r2SCAN+rVV10 gives Sb-doped orthorhombic Pbcn HfO2 with 18.8% of cation sites doped and charge-compensating O vacancies on 4.69% of O sites (zero pressure, one Hf26Sb6O61 SQS) a mean Bader charge of Sb of 1.99 e, a mean Bader charge of Hf of 2.73 e and a mean Bader charge of O of -1.36 e.